Ti3Sn2O10 in Cmm2, (110) slab, top layer 5 O, then Ti4Sn, from the bulk band edges by DFT (r2SCAN) → E_vac − E_VBM 7.80 eV
AgCu2PS4 in Pmn21, Zn on Cu's site, in the growth that favours it most by r2SCAN with HSE06 band edges → defect formation energy ΔH_D,q (q = +1, E_F = E_V) -0.06 eV, defect formation energy ΔH_D,q (q = -1, E_F = E_V) 3.72 eV
antiperovskite Tb3InN, (110) slab, top layer 2 Tb, then TbInN and, on the other side, top layer TbInN, then 2 Tb by DFT (r2SCAN) → avg. surface energy γ_s 1.60 J/m2, isotropic part of the mean tensile surface stress 1.2 N/m
YAB (YAl3(BO3)4), Eu_Y by r2SCAN with HSE06 band edges → acceptor ionization energy (0/-1) 3.94 eV, (0/-1) CTL below the CBM 3.43 eV
orthorhombic NiSi in Pnma, Ni-vacancy-assisted migration of Ni-site Zr by DFT (r2SCAN) → migration energy (E_m) parallel to [0 1 0] 2.25 eV, energy at the top of the highest solute-atom jump 0.73 eV, three-dimensional diffusion barrier (upper limit) 3.00 eV
La8IrSe4S3 in R-3m, (10-11) slab, top layer Se (out of Se2S2), then 3 La (out of 4 La) and IrSe2S by r2SCAN+rVV10 → electron work function 3.25 eV
cubic Dy2O3, V_O by hybrid DFT (HSE06) (remark: 4f levels left out) → (+2/+1) CTL above the VBM 3.07 eV, (+2/+1) CTL below the CBM 2.41 eV, (+1/0) CTL above the VBM 4.18 eV, donor ionization energy (+1/0) 1.31 eV, acceptor ionization energy (0/-1) 5.38 eV, (0/-1) CTL below the CBM 0.11 eV
TeO2 in Fdd2, V_O by hybrid DFT (HSE06) (remark: further charges may be stable) → (+2/0) CTL above the VBM 1.92 eV, (+2/0) CTL below the CBM 2.48 eV
Bi3In4S10 in P-1 by r2SCAN with HSE06 band edges (remark: only lower bounds) → p-type doping limit above the VBM 0.61 eV, n-type pinning energy below the conduction band minimum 0.31 eV
BaCa2Te3 in P-3m1, (10-10) slab, top layer Ca (out of CaTe), then Te (out of CaTe) and BaTe, from the bulk band edges by r2SCAN+rVV10 → E_vac − E_VBM 3.44 eV
Ge7Si25 in P1, Al_Ge, site 1a at 1.0 0.99 0.25, in the growth that favours it most by r2SCAN with HSE06 band edges → defect formation energy ΔH_D,q (q = 0, E_F = E_V) 1.01 eV, defect formation energy ΔH_D,q (q = -1, E_F = E_V) 1.04 eV
Rb3Pr3P4S16 in P-1, Rb_Pr, site 2i at 0.26 0.72 0.26, in the growth that favours it most by r2SCAN+rVV10 with HSE06 band edges → defect formation enthalpy with the Fermi energy at midgap 0.62 eV
Zn2SnO4 in Cmmm by r2SCAN with HSE06 band edges → n-type pinning energy below the conduction band minimum -0.89 eV
Y3IrO6 in R-3, N_O, site 18f at 0.03 0.2 0.89, in the growth that favours it most by r2SCAN with HSE06 band edges (remark: further charges may be stable) → defect formation enthalpy with the Fermi energy at midgap 2.59 eV
SrAu2In2 in Pnma, neutral V_In, site 4c at 0.1 0.25 0.45, In-rich by DFT (r2SCAN) (remark: ends as Au on In's site beside a vacancy of Au) → E_form 1.11 eV
ScMn6Sn6 in P6/mmm, Zn in dilute solid solution by DFT (r2SCAN) (remark: it replaces Sn) → heat of solution ΔH_sol at the solubility limit 0.35 eV, solute misfit volume -4.7 Å³ per solute atom